First-principles data

Crystal & Symmetry & Case & Method & Remark & Result \\
\hline
monoclinic Zr$_2$CoAs & No. 11 & (10$\bar{1}$) facet & r2SCAN & on (10−1), with the saddle 0.21 eV below the gas & H$_2$ dissociation barrier starting from the gas-phase molecule at the r2SCAN level 0 eV \\
rhombohedral MnGe$_2$S$_4$ & No. 166 & (0001) facet & r²SCAN+rVV10 & - & surface energy per unit area 0.2 J m⁻² \\